{"compound": "Al-substituted Si dangling-bond center (two C and one N back-bond neighbors) near the interface of nitrided SiO₂ with the (112̄0) face of 4H-SiC", "system": "site 0.7 Å into 4H-SiC from slab interface 2", "method": "HISS", "remark": "one site in one model; one charge is only metastable; the same calculation in HSE06 missed its lab check", "transition level above valence band of 4H-SiC (+1/0) [eV]": -1.32}